DFT results

rhombohedral CaIn2SnO6 (R-3, #148) / PBEsol / conduction-band effective mass: 0.31 mₑ
rhombohedral ordered Cd0.25Zn0.75O (R-3m, #166), +2% (0001) biaxial strain / r²SCAN / 50th-percentile optical transition energy: 7.397 eV / energy difference ΔE with respect to the unstrained lattice: 7.800 meV per atom / ⟨σ∥⟩ (tension positive): 5.669 GPa
monoclinic MnAg2 (C2/m, #12), +1% (010) biaxial strain / PET-OMat-S (machine-learned potential) / cell volume per atom: 17 A^3/atom
tetragonal Mg2Y3 (P4/mmm, #123), 3 GPa / PBEsol / reflectivity at 589 nm: 56.57 % / real part of the complex refractive index at 589 nm: 2.896 / 589 nm extinction coefficient: 3.390 / 193 nm extinction coefficient: 1.799
tetragonal TaPtNi2 (P4/mmm, #123) / HSE12s / density of states within about 0.2 eV of the Fermi energy: 0.673 states/eV per atom / Fermi-surface average of vF: 3.442 10⁵ m/s / modulus of rigidity (Hill average): 92.71 GPa / polycrystalline Young's modulus (Hill): 248.3 GPa / C11: 409.6 GPa / C12: 167.7 GPa
tetragonal ScPdNS (P4/mmm, #123) / PET-OMat-S (machine-learned potential) / formation energy per atom: -0.8 eV per atom
triclinic AsSBr (P-1, #2) / rVV10 / unit-cell parameter a: 3.774 angstrom / cell parameter along the b axis: 6.594 angstrom / unit-cell edge length c: 6.634 angstrom / density: 3.998 g cm⁻³ / nearest-neighbor distance averaged over all atoms: 2.536 angstrom
rhombohedral Hg3Be2S5 (R3m, #160) / HSE06 / formation energy per atom: -0.4 eV per atom
tetragonal Sc5PSe4 (I4/m, #87), 4 GPa / HSE06 / density of states within about 0.2 eV of the Fermi energy: 0.317 states/eV per atom
trigonal ordered InP0.5As0.5 (P-3m1, #164), P-3m1 site ordering, fraction of unlike pairs = 25% / r²SCAN / cell volume per atom: 22 A^3/atom
orthorhombic Au4Cu3 (Immm, #71) / PBEsol (remark: without LO-TO splitting) / highest optical phonon frequency at Γ: 200 cm⁻¹
tetragonal Bi2O2Se (I4/mmm, #139), [001]–[100] shear strain: +1.5% / LAK / energy difference ΔE with respect to the unstrained lattice: -0.062 meV per atom / stress in shear: -0.081 GPa
tetragonal Fe6CoRh (P-4m2, #115) / MACE-MPA-0 (machine-learned potential) / C44: 58.25 GPa / νH: 0.297 / polycrystalline P-wave velocity: 5.688 km s⁻¹ / transverse wave speed cT in a polycrystalline solid: 3.058 km s⁻¹ / Debye characteristic temperature from elastic data: 442.4 K
trigonal SrTlO6I (P312, #149) / MN15-L (remark: doubtful) / direction-averaged hole mass mh (harmonic mean): 6.464 mₑ
tetragonal Mo2Al3 (I4/mmm, #139) / r²SCAN (remark: doubtful) / density of states within about 0.2 eV of the Fermi energy: 0.459 states/eV per atom
hexagonal V3CoN2 (P63/mmc, #194) / PBEsol / density of states within about 0.4 eV of the Fermi energy: 0.871 states/eV per atom / spin polarisation in the vicinity of the Fermi level: -5.59 % / largest on-site spin moment: 0.879 μ_B